We ran r2SCAN on HSE06 geometries on a pair made of a F-on-O substitution and a N-on-O substitution in β-gallium(III) oxide (space group C2/m) (charge +1, spin 1/2, on the O site with 3 Ga at a mean 1.91 Å and the O site with 3 Ga at a mean 1.87 Å, about C1 symmetry, nucleus: Ga with 3 O at 1.83 to 1.86 Å and 1 N at 1.89 Å, 1.89 Å from the atom with the most spin) and found that its ⁶⁹Ga quadrupolar coupling constant CQ is 14.5 MHz and its net unpaired spin inside the atomic Voronoi polyhedron is -0.003 electrons.
When a pair made of a Sn-on-Ga substitution and interstitial O in IGZO (space group P2/m) (Ga and Zn ordered in rows, charge 0, spin 1/2, about C1 symmetry, nucleus: Ga with 5 O at 1.84 to 2.06 Å, 1.84 Å from the atom with the most spin) is calculated with PBEsol on HSE06 geometries (remark: this charge is never the stable one), the ⁶⁹Ga quadrupolar coupling constant CQ is 12.0 MHz and the net unpaired spin inside the atomic Voronoi polyhedron is 0.001 electrons.
We ran r2SCAN on HSE06 geometries on a Na-on-Ga substitution in wurtzite gallium nitride (space group P63mc) (charge +1, spin 3/2, about C3v symmetry, nucleus: Ga with 4 N at 1.93 to 1.94 Å, 1.94 Å from the atom with the most spin, mean of 6 alike) and found that its ⁶⁹Ga quadrupolar coupling constant CQ is 11.8 MHz and its net unpaired spin inside the atomic Voronoi polyhedron is -0.007 electrons.